Calculated properties

Within RPBE, a (11-1)-oriented CuSn2Sb3 surface (Cc) (remark: on the Sb side of (11−1), C next to Cu, O to Sb and Sn) is found to have a DFT-RPBE energy of side-by-side CO2 dissociation products of 1.21 eV.
The (001) surface of Cd2SiAs4 (Pnma) was studied in RPBE (remark: on (001), C nearest to Cd, O to As and Cd), where its DFT-RPBE energy of side-by-side CO2 dissociation products equals 1.85 eV.